Simulation summary

We ran r2SCAN+rVV10 on the band of the Si-O stretch of OH bonded to Si (2 modes per cell) at the reacting site before the step Hf-O-H* + SiH(NMe2)3 → Hf-O-SiH(NMe2)2* + HNMe2 (earlier: HfCl4 binds at O-H and loses Cl as HCl, then H2O replaces the grafted group's Cl with OH, releasing HCl (three times)) on alpha-cristobalite SiO2 (101) surface carrying 4.9 × 10¹⁴ single silanols/cm² (1.6 nm² supercell) and found that its average length of the bonds undergoing the stretching vibration is 1.615 Å, its Cartesian harmonic force constant k coupling the two atoms along their bond is 28.1 eV/Å² and its contribution of the assigned motion to the band is 68 %.